Computed values

Q: What does r²SCAN on HSE06 geometries give for Fe_Ga–Li_Ga in wurtzite GaN (charge -2, spin 5/2, about Cs symmetry, nucleus: Ga with 4 N at 1.88 to 1.98 Å, 3.15 Å from the atom with the most spin, mean of 2 alike)?
A: The ⁶⁹Ga quadrupole coupling constant is -23.3 MHz and the Voronoi atomic spin population ρ is 0.008 electrons.